- NiAs-type AlAs [P63/mmc], (10-11) surface: r²SCAN WF 5.0 eV
- K1 Mo1 N2(301) [I-42d]: r²SCAN WF 2.4 eV
- Al3 Mn1 Ni4(01-18) [R-3m]: r²SCAN WF 4.8 eV
- C1 Hf6(2-1-11) [P-31m]: r²SCAN WF 3.9 eV
- Nb1 Os1 Ta2(331) [Fm-3m]: r²SCAN WF 4.1 eV
- Cu2 Ge2 La1(103) [I4/mmm]: r²SCAN WF 3.9 eV
- TiV2C2 [Immm], (010) surface: GGA-PBEsol WF 4.1 eV
- L12 AgAu3(111): r²SCAN WF 4.9 eV
- ThTaGe2 [Pnma], (110) surface: r2SCAN+rVV10 WF 3.8 eV
- Nb2 O6 Sc1(11-1) [P21/c]: r²SCAN WF 4.4 eV
- Ir3 S8(3-1-21) [R-3]: r2SCAN+rVV10 WF 5.5 eV
- Nb2Ni3Si Laves phase(10-10): r²SCAN WF 4.3 eV
- Cu1 Ge2 Hf1(102) [P4/nmm]: r²SCAN WF 4.5 eV
- Zr2Fe3Ni4 [C2/m], (20-1) surface: r²SCAN WF 3.9 eV
- Ir2 Mo1(103) [Pnma]: r²SCAN WF 4.9 eV
- W2N [P63/mmc], (10-10) surface: r2SCAN+rVV10 WF 5.0 eV